First-principles data

Calculations on the (101) facet of orthorhombic V₂CuBaO₇ (space group #62) (top layer 2 O, then Cu, V, 2 O and 2 O) with r²SCAN yield a surface energy of 0.63 J/m2.
With HSE06, we obtain for a magnesium antisite on the germanium site in tetragonal MgAg₂GeS₄ (space group #82) a (1+/0) donor level above the valence band of 0.23 eV, a (1+/0) donor level below the conduction band of 2.20 eV, a (0/1-) acceptor level above the valence band of 0.63 eV, a (0/1-) acceptor level below the conduction band of 1.79 eV, a (1-/2-) double acceptor level above the valence band of 1.07 eV and a (1-/2-) double acceptor level below the conduction band of 1.36 eV.
With r²SCAN, we obtain for the (110) facet of B1 YAs (top layer YAs, then YAs) a surface energy of 1.46 J/m2.
With DD-RSH-CAM, we obtain for an antimony dopant on a tin site in monoclinic SrSnP₂O₈ (space group #15) a (1+/1-) transition level above the valence band of 5.71 eV and a (1+/1-) transition level below the conduction band of 2.68 eV.
Calculations on the sulfur-zirconium pair (S_O–Zr_Si) in quartz (SiO₂) (space group #154) with r²SCAN yield an association energy (energy released on pairing) for (S_O-Zr_Si)¹⁺ formed from S_O¹⁺ + Zr_Si⁰ of 0.81 eV, an association energy (energy released on pairing) for (S_O-Zr_Si)⁰ formed from S_O⁰ + Zr_Si⁰ of 0.18 eV and an association energy (energy released on pairing) for (S_O-Zr_Si)¹⁻ formed from S_O⁰ + Zr_Si¹⁻ of 0.57 eV.
With HSE06, we obtain for the (100) facet of cubic AlF₃ (space group #221) (top layer half a layer of F, then AlF₂, from the bulk band edges) an E_vac − E_CBM of 3.16 eV.
With r²SCAN, we obtain for the (100) facet of half-Heusler RhScTe (top layer half a layer of Rh, then ScTe) an outward relaxation of surface Rh atoms relative to the slab center of -0.44 Å.
Calculations on the (112̄0) facet of rhombohedral In₄CdAs₄S (space group #160) (top layer In4CdAs4S, then In4CdAs4S, from the bulk band edges) with r2SCAN+rVV10 yield an E_vac − E_CBM of 4.89 eV.
With r²SCAN, we obtain for the (111) facet of monoclinic TaTi₃O₈ (space group #3) (top layer O, then O and O) an averaged surface energy E_surf of 1.07 J/m2 and a mean tensile surface stress averaged over in-plane directions of 1.7 N/m.
Calculations on a copper interstitial in rhombohedral TiZrPb₂O₆ (space group #160) with HSE06 yield a (3+/2+) triple donor level above the valence band of 0.51 eV, a (3+/2+) triple donor level below the conduction band of 3.39 eV, a (2+/1+) double donor level above the valence band of 1.93 eV and a (2+/1+) double donor level below the conduction band of 1.97 eV.
With r²SCAN, we obtain for a neutral vacant nickel site in cubic SnZrNi₂ (space group #225) (μ_Ni at the Ni-rich limit) a formation enthalpy of 0.09 eV.
With HSE06, we obtain for the (011) facet of monoclinic K₂Ca(SO₄)₂·H₂O (space group #11) (top layer H (out of H2O), then O, OH (out of H2O) and O, from the bulk band edges) a VBM depth below vacuum of 7.31 eV.
Calculations on a neutral vacant tantalum site in rhombohedral W₇Ta (space group #166) (μ_Ta at the Ta-rich limit) with r²SCAN yield a formation enthalpy of 4.38 eV.
With HSE06, we obtain for a hydrogen interstitial in triclinic Ag₂VO₆As (space group #2) a (1+/0) donor level above the valence band of 1.99 eV and a (1+/0) donor level below the conduction band of 0.91 eV.
With HSE06, we obtain for the (011) surface of CaCN2 (space group Pnma) (ending in N over CaC, from the bulk band edges) an E_vac − E_CBM of 0.32 eV.
Calculations on a nitrogen dopant on a sulfur site in Sc₂ZnS₄ thiospinel (in the growth limit that most favours this defect) with r2SCAN with HSE06 band edges yield a formation energy with the Fermi level at midgap of 2.01 eV.